According to PET-OMAD-S (machine-learned potential), Rb2PtCl3Br3 [R3m] has a volume of 29.3 Å³ per atom.

At the GGA-PBEsol level, a Ge dopant on a Si site (Ge_Si) (next to 3 Co, 1 Ni and 1 Si) in HfCoNiSi₂ [C2/m] (1 out of 12) shows a substitution energy of 0.84 eV.

At the GGA-PBEsol level, a (101) surface slab of ZnGa₂S₄ (film thickness ~9 Å, plane indexed on the ordered lattice) shows a computed band gap of 2.08 eV.

At the GGA-PBE level, a (110)-oriented Co₃Pd₂ surface [I4/mmm] (slab thickness = 7.4 Å) shows a work function of 4.60 eV.

At the r²SCAN+rVV10 level, hexagonal antiperovskite LiBa₃N shows a density of states within about 0.4 eV of the Fermi level of 0.753 states/eV per atom.

According to GGA-PBEsol, TiNbMn₂Fe₂ [Cmc2₁] (remark: doubtful: it includes the strain energy of another functional's geometry) has a formation energy of -0.20 eV per atom.

At the r²SCAN level, a neutral Pt interstitial (Ptᵢ) in PtTe [R3̄m] (Te-rich environment, 28 atoms per supercell) (remark: doubtful: it includes the strain energy of another functional's geometry) shows a formation energy of 1.63 eV.

At the GGA-PBE level, a neutral N vacancy defect (Vac_N) in Al₂NP [P3m1] (36-atom simulation cell) shows a computed gap between filled and empty levels of 0.000 eV.

At the LDA level, LaScTaNbO₈ [C2] shows a formation energy of -3.45 eV per atom.

At the CHGNet 0.3.0 (machine-learned potential) level, a nanosheet of ordered HfTe₀.₅Se₁.₅ (remark: doubtful: the cell and its end members may not have kept one structure) shows an energy of mixing from HfSe2 and HfTe2 as such sheets of -10.09 meV/atom.

At the r²SCAN level, a neutral Ti interstitial (Tiᵢ) in benitoite (BaTiSi₃O₉) (28-atom simulation cell) shows a net spin moment of the cell of 4 μB and a largest spin moment on one atom of 2.102 μB.

According to RPBE+D3, LaAg2 [Imma] has a density of states within about 0.4 eV of the Fermi level of 0.789 states/eV per atom.

According to GGA-PBE, ZrMoSi [Fmmm] has a lattice constant a of 5.176 Å, a lattice constant b of 8.447 Å, a lattice constant c of 9.078 Å, a density of 7.205 g/cm³, a mean distance to the nearest neighbour of 2.637 Å and a shortest distance between two atoms of 2.588 Å.

At the PET-OMat-S (machine-learned potential) level, Al₂GaTe₂S₂ [Pm] shows a volume of 26.5 Å³ per atom.

At the GGA-PBEsol level, ordered ZnS₀.₇₅Te₀.₂₅ [Amm2] shows a formation energy of -0.66 eV per atom.

At the LDA level, the (11-20) surface of In3P2Sb [P3m1] (8.6 Å film) shows an ionization potential of 5.02 eV.